{"formula": "cotunnite-type Cl2Sn", "xc": "r²SCAN+rVV10", "distance between the nearest tin and chlorine atoms [Å]": 2.64}
{"formula": "ScZn12", "sg": "I4/mmm", "xc": "DFT (r2SCAN)", "Zn–Zn nearest-neighbor distance [Å]": 2.53, "distance between the nearest scandium and zinc atoms [Å]": 3.05}
{"formula": "orthorhombic As6Ca5In2", "sg": "No. 55", "xc": "r²SCAN+rVV10", "As–As nearest-neighbor distance [Å]": 2.50, "distance between the nearest indium and arsenic atoms [Å]": 2.62, "distance between the nearest calcium and arsenic atoms [Å]": 2.94}
{"formula": "Al2Se5", "sg": "I4/m", "xc": "r²SCAN+rVV10", "distance between the nearest aluminum and selenium atoms [Å]": 2.41, "Se–Se nearest-neighbor distance [Å]": 2.67}
{"formula": "monoclinic AuCuRb2S2", "sg": "No. 12", "xc": "r²SCAN+rVV10", "distance between the nearest copper and sulfur atoms [Å]": 2.15, "distance between the nearest gold and sulfur atoms [Å]": 2.34, "distance between the nearest rubidium and sulfur atoms [Å]": 3.29}
{"formula": "Cd2SnCl8", "sg": "I-42m", "xc": "r²SCAN+rVV10", "distance between the nearest tin and chlorine atoms [Å]": 2.30, "distance between the nearest cadmium and chlorine atoms [Å]": 2.46}
{"formula": "tetragonal CaF6NaSc", "sg": "No. 102", "xc": "DFT (r2SCAN)", "distance between the nearest scandium and fluorine atoms [Å]": 2.02, "distance between the nearest calcium and fluorine atoms [Å]": 2.23, "distance between the nearest sodium and fluorine atoms [Å]": 2.26}
{"formula": "monoclinic Mn3NaO8", "sg": "No. 12", "xc": "r²SCAN+U", "distance between the nearest manganese and oxygen atoms [Å]": 1.59, "distance between the nearest sodium and oxygen atoms [Å]": 2.39}
{"formula": "tetragonal InPd9Y2", "sg": "No. 123", "xc": "DFT (r2SCAN)", "distance between the nearest palladium and indium atoms [Å]": 2.82, "Pd–Pd nearest-neighbor distance [Å]": 2.82, "distance between the nearest yttrium and palladium atoms [Å]": 2.88}
{"formula": "tetragonal PdRh4Ta5", "sg": "No. 123", "xc": "DFT (r2SCAN)", "distance between the nearest tantalum and rhodium atoms [Å]": 2.77, "Pd–Pd nearest-neighbor distance [Å]": 2.84}
{"formula": "hexagonal Al6LaY", "sg": "No. 187", "xc": "DFT (r2SCAN)", "Al–Al nearest-neighbor distance [Å]": 2.71, "distance between the nearest yttrium and aluminum atoms [Å]": 3.15, "distance between the nearest lanthanum and aluminum atoms [Å]": 3.17}
{"formula": "orthorhombic Ir2RhSnY3Zn2", "sg": "No. 38", "xc": "DFT (r2SCAN)", "distance between the nearest rhodium and tin atoms [Å]": 2.64, "distance between the nearest rhodium and zinc atoms [Å]": 2.68, "distance between the nearest iridium and zinc atoms [Å]": 2.74, "distance between the nearest yttrium and rhodium atoms [Å]": 2.87, "distance between the nearest yttrium and iridium atoms [Å]": 2.91}
{"formula": "triclinic CoLa4Mn3O12", "sg": "No. 2", "xc": "r²SCAN+U", "distance between the nearest manganese and oxygen atoms [Å]": 1.92, "distance between the nearest cobalt and oxygen atoms [Å]": 2.06, "distance between the nearest lanthanum and oxygen atoms [Å]": 2.41}
{"formula": "monoclinic MoNb2Se6", "sg": "No. 12", "xc": "r²SCAN+rVV10", "distance between the nearest niobium and selenium atoms [Å]": 2.48, "distance between the nearest molybdenum and selenium atoms [Å]": 2.59}
{"formula": "monoclinic I4Ra4Si", "sg": "No. 12", "xc": "r²SCAN+rVV10", "distance between the nearest radium and silicon atoms [Å]": 3.27, "distance between the nearest radium and iodine atoms [Å]": 3.57}
{"formula": "tetragonal RbTbTe4", "sg": "No. 125", "xc": "r²SCAN+rVV10", "Te–Te nearest-neighbor distance [Å]": 2.80, "distance between the nearest terbium and tellurium atoms [Å]": 3.20, "distance between the nearest rubidium and tellurium atoms [Å]": 3.74}
{"formula": "CaIrZnAl", "sg": "Amm2", "xc": "DFT (r2SCAN)", "distance between the nearest iridium and aluminum atoms [Å]": 2.47, "distance between the nearest iridium and zinc atoms [Å]": 2.56, "distance between the nearest calcium and iridium atoms [Å]": 2.88}
{"formula": "orthorhombic Ca2Si4YZn4", "sg": "No. 71", "xc": "DFT (r2SCAN)", "Si–Si nearest-neighbor distance [Å]": 2.32, "distance between the nearest zinc and silicon atoms [Å]": 2.37, "distance between the nearest calcium and silicon atoms [Å]": 3.12, "distance between the nearest yttrium and zinc atoms [Å]": 3.12}
{"formula": "tetragonal Ba2PtSe", "sg": "No. 123", "xc": "r²SCAN+rVV10", "distance between the nearest barium and platinum atoms [Å]": 3.24, "distance between the nearest barium and selenium atoms [Å]": 3.24}
{"formula": "tetragonal AlAuNb2", "sg": "No. 139", "xc": "DFT (r2SCAN)", "distance between the nearest gold and aluminum atoms [Å]": 2.75, "Nb–Nb nearest-neighbor distance [Å]": 2.75}
{"formula": "orthorhombic Cr2IrNi6", "sg": "No. 69", "xc": "DFT (r2SCAN)", "Ni–Ni nearest-neighbor distance [Å]": 2.46, "distance between the nearest chromium and nickel atoms [Å]": 2.52, "distance between the nearest chromium and iridium atoms [Å]": 2.53}
{"formula": "BaCa2F7", "sg": "C2/m", "xc": "DFT (r2SCAN)", "distance between the nearest calcium and fluorine atoms [Å]": 2.32, "F–F nearest-neighbor distance [Å]": 2.37, "distance between the nearest barium and fluorine atoms [Å]": 2.62}
{"formula": "La5Sn3P", "sg": "P63/mcm", "xc": "DFT (r2SCAN)", "distance between the nearest lanthanum and phosphorus atoms [Å]": 2.93, "distance between the nearest lanthanum and tin atoms [Å]": 3.36}
{"formula": "monoclinic AlAuTe2", "sg": "No. 9", "xc": "r²SCAN+rVV10", "distance between the nearest gold and aluminum atoms [Å]": 2.57, "distance between the nearest aluminum and tellurium atoms [Å]": 2.62, "distance between the nearest gold and tellurium atoms [Å]": 2.71}
{"formula": "monoclinic C15H20BrNO3", "sg": "No. 4", "xc": "r²SCAN+rVV10", "distance between the nearest carbon and bromine atoms [Å]": 1.90}
{"formula": "hexagonal Co3RuSc2", "sg": "No. 194", "xc": "DFT (r2SCAN)", "Co–Co nearest-neighbor distance [Å]": 2.37, "distance between the nearest cobalt and ruthenium atoms [Å]": 2.55, "distance between the nearest scandium and ruthenium atoms [Å]": 2.85}
{"formula": "tetragonal Rh8W", "sg": "No. 139", "xc": "DFT (r2SCAN)", "Rh–Rh nearest-neighbor distance [Å]": 2.63, "distance between the nearest tungsten and rhodium atoms [Å]": 2.66}
{"formula": "triclinic C18H24Cl2N4O2", "sg": "No. 2", "xc": "r²SCAN+rVV10", "distance between the nearest hydrogen and oxygen atoms [Å]": 0.98, "distance between the nearest hydrogen and nitrogen atoms [Å]": 1.03, "distance between the nearest carbon and hydrogen atoms [Å]": 1.08, "distance between the nearest carbon and nitrogen atoms [Å]": 1.33, "distance between the nearest hydrogen and chlorine atoms [Å]": 2.13}
{"formula": "tetragonal InNi14Ta", "sg": "No. 123", "xc": "DFT (r2SCAN)", "Ni–Ni nearest-neighbor distance [Å]": 2.44, "distance between the nearest nickel and indium atoms [Å]": 2.54, "distance between the nearest tantalum and nickel atoms [Å]": 2.54}
{"formula": "orthorhombic Al7Fe5Zr", "sg": "No. 44", "xc": "DFT (r2SCAN)", "Fe–Fe nearest-neighbor distance [Å]": 2.47, "distance between the nearest iron and aluminum atoms [Å]": 2.48, "distance between the nearest zirconium and aluminum atoms [Å]": 2.86}
{"formula": "orthorhombic RuZn2Zr", "sg": "No. 59", "xc": "DFT (r2SCAN)", "Zn–Zn nearest-neighbor distance [Å]": 2.69, "distance between the nearest ruthenium and zinc atoms [Å]": 2.70, "distance between the nearest zirconium and ruthenium atoms [Å]": 2.75}
{"formula": "orthorhombic O2Si", "sg": "No. 63", "xc": "DFT (r2SCAN)", "distance between the nearest silicon and oxygen atoms [Å]": 1.60}